Calculated properties

1. RuSi (Pm-3m), Au migration by the vacancy mechanism, on Ru's site, paired with a vacancy of Ru: RPBE on r²SCAN geometries (remark: not checked against measurements; an upper bound; activation energies built on it missed their lab check) 3D migration barrier 3.57 eV, highest transition-state energy among the impurity hops, referenced to the ground-state impurity–vacancy complex 1.86 eV
2. divanadium nitride (V2N) (P-31m), vacancy-assisted Zn migration, on the V sublattice, in a pair with one V vacancy: RPBE on r²SCAN geometries (remark: not checked against measurements; a structure wasn't relaxed in its final electronic state; activation energies built on it missed their lab check) migration energy in the (001) plane 2.53 eV, Em (3D), upper bound 2.70 eV, highest transition-state energy among the impurity hops, referenced to the ground-state impurity–vacancy complex 0.49 eV
3. diffusion of the interstitial B along the Σ3 (112)[1-10] symmetric tilt grain boundary in L12 Al3Sc: PBEsol (remark: not checked against measurements) activation energy for migration along [1-10] 1.33 eV
4. IrAl (Pm-3m), vacancy-assisted Pd migration, on the Ir sublattice, in a pair with one Ir vacancy: PBEsol on r²SCAN geometries (remark: not checked against measurements; an upper bound; activation energies built on it missed their lab check) 3D migration barrier 4.65 eV, highest transition-state energy among the impurity hops, referenced to the ground-state impurity–vacancy complex 2.94 eV
5. niobium metal (Nb) (Im-3m), diffusion of the Au_Nb-V_Nb complex, path: the lowest for long-range travel: r2SCAN (remark: an unconfirmed saddle) Em 1.05 eV
6. Ta4N5 (I4/m), Mn_i diffusion: PBEsol on r²SCAN geometries (remark: not checked against measurements) 3D migration barrier 4.68 eV, highest saddle-point energy along the Mn diffusion path relative to bulk Mn 6.38 eV
7. Ni2Al3 (P-3m1), vacancy-assisted Zr migration, on the Ni sublattice, in a pair with one Ni vacancy: r2SCAN (remark: not checked against measurements; an upper bound; activation energies built on it missed their lab check) migration energy in the (001) plane 2.59 eV, Em (3D), upper bound 2.73 eV, highest transition-state energy among the impurity hops, referenced to the ground-state impurity–vacancy complex 1.39 eV
8. wurtzite zinc(II) oxide, diffusion of the S_O-V_O complex, path: the lowest for long-range travel within one plane, charge +2: HSE06 (remark: not checked against measurements) Em 1.62 eV
9. zirconium diboride (ZrB2) (P6/mmm), vacancy-assisted Fe migration, on the Zr sublattice, in a pair with one Zr vacancy: optB86b-vdW on r²SCAN geometries (remark: not checked against measurements; activation energies built on it missed their lab check) migration energy in the (001) plane 4.63 eV, Em (3D), upper bound 6.72 eV, highest transition-state energy among the impurity hops, referenced to the ground-state impurity–vacancy complex 2.08 eV
10. tantalum mononitride (TaN) (P-6m2), Au_i diffusion: optB86b-vdW on r²SCAN geometries (remark: not checked against measurements) migration energy in the (001) plane 2.76 eV, Em (3D), upper bound 4.67 eV, highest saddle-point energy along the Au diffusion path relative to bulk Au 16.34 eV, E_int − E_min, with E_int for the true interstitial and E_min for the lowest-energy form, on a host site 1.92 eV, Em for the direct interstitial mechanism, solute never residing on a host site 1.91 eV
11. zirconium monocarbide (ZrC) (Fm-3m), vacancy-assisted Ag migration, on the C sublattice, in a pair with one C vacancy: r2SCAN (remark: not checked against measurements; activation energies built on it missed their lab check) 3D migration barrier 3.42 eV, highest transition-state energy among the impurity hops, referenced to the ground-state impurity–vacancy complex 1.99 eV
12. molybdenum phosphide (MoP) (P-6m2), vacancy-assisted Be migration, on the P sublattice, in a pair with one P vacancy: r2SCAN (remark: not checked against measurements; activation energies built on it missed their lab check) migration energy in the (001) plane 2.05 eV, Em (3D), upper bound 4.58 eV, highest transition-state energy among the impurity hops, referenced to the ground-state impurity–vacancy complex 0.93 eV
13. titanium mononitride (TiN) (Fm-3m), Be_i diffusion: r2SCAN (remark: not checked against measurements) 3D migration barrier 1.95 eV, highest saddle-point energy along the Be diffusion path relative to bulk Be 5.98 eV
14. tantalum metal (Ta) (P42/mnm), Ni_i diffusion: r2SCAN (remark: not checked against measurements; a lower path may be missing; activation energies built on it missed their lab check) Em along [001] 1.07 eV, Em (3D), upper bound 1.12 eV
15. Ta2AlC (P63/mmc), Pd_i diffusion: PBEsol on r²SCAN geometries (remark: not checked against measurements) migration energy in the (001) plane 0.66 eV, highest saddle-point energy along the Pd diffusion path relative to bulk Pd 0.93 eV
16. rhodium aluminide (RhAl) (Pm-3m), vacancy-assisted vanadium migration, on the Al sublattice, in a pair with one Al vacancy: PBEsol on r²SCAN geometries (remark: not checked against measurements; activation energies built on it missed their lab check) 3D migration barrier 2.90 eV, highest transition-state energy among the impurity hops, referenced to the ground-state impurity–vacancy complex 2.90 eV